First-principles data

| formula | space group | functional | result |
|---|---|---|---|
| ZrCoRu2B (zirconium cobalt ruthenium boride) | P4/mmm, No. 123 | DFT-r2SCAN | volume 13 Å³ per atom |
| Mg-Nb-Ir compound Mg2Nb2Ir3 | R-3m, No. 166 | DFT-r2SCAN | formation energy -0.5 eV per atom |
| K3Ag2Zr4F23 (potassium silver zirconium fluoride) | P21/c, No. 14 | DFT-r2SCAN | mean spins with what they induce (Ag) 1 μB |
| YBi3 | Pmm2 | r²SCAN+rVV10 | reflectance (450 nm) 61 %; reflectance (550 nm) 59 %; reflectance (633 nm) 61 %; reflectance (650 nm) 61 % |
| C8H12O5 | P-1 | r²SCAN+rVV10 | electron density of states mass 9.1 m_e; effective density of conduction states at 300 K 6.8e+20 per cm³; distance to the next conduction band 0.11 eV; hole mass 11 m_e; hole density of states mass 11 m_e; effective density of valence states at 300 K 9.4e+20 per cm³ |
| VW2MnB4 (vanadium tungsten manganese boride) | Pmm2, No. 25 | DFT-r2SCAN | reflectance (450 nm) 49 %; reflectance (550 nm) 53 %; reflectance (633 nm) 55 %; reflectance (650 nm) 56 % |
| SmAgAs2 (samarium silver arsenide) | P4/nmm, No. 129 | DFT-r2SCAN | unscreened plasma energy of free electrons 4.98 eV; least unscreened plasma energy over polarisations 1.08 eV; lowest plasmon 15.10 eV; sunlight absorbed by an opaque piece 47 %; daylight through a 10 nm film 35 %; width of hyperbolic range 0.99 eV |
| K3PaPu3Se8 (potassium protactinium plutonium selenide) | R-3m, No. 166 | r²SCAN+rVV10 | hole mass (in the ab plane) 42 m_e |
| CsCu2Se2 (cesium copper selenide) | I4/mmm, No. 139 | DFT-r2SCAN | colour CIELAB (L*) 53; colour CIELAB (a*) -8; colour CIELAB (b*) 16; colour CIELAB (C*) 18 |
| Rb2InP (rubidium indium phosphide) | Amm2, No. 38 | r²SCAN+SOC | valence spin splitting 7 meV; conduction spin splitting 15 meV; conduction spin splitting coefficient α 0.10 eV Å |
| C16H30Cl4N4O2U | P-1, No. 2 | DFT-HSE06 | calculated band gap 3.9 eV |
| Sr-Ir-Ga compound Sr3Ir2Ga4 | C2/m, No. 12 | DFT-r2SCAN | width of hyperbolic range 0.00 eV; mean interband ε2 from 800 to 2500 nm 29 |
| Y-Rh-Ga compound YRh2Ga2 | P4/nmm, No. 129 | DFT-r2SCAN | nearest neighbours (Rh–Ga) 2.42 Å; nearest neighbours (Y–Rh) 3.15 Å |
| La2PdPt4Si3 | P-4m2 | DFT-r2SCAN | states at the Fermi level 0.56 per eV per atom |
| ScSb2S4Br | C2/m | r²SCAN+rVV10 | mean Bader basin volume (Sc) 10.2 Å³; mean Bader basin volume (Sb) 22.4 Å³; mean Bader basin volume (S) 26.6 Å³; mean Bader basin volume (Br) 36.2 Å³ |
| Ti-Fe-Al compound TiFe6Al | P4/mmm, No. 123 | DFT-r2SCAN | mean Bader charge (Ti) 1.24 e; mean Bader charge (Fe) -0.45 e; mean Bader charge (Al) 1.46 e |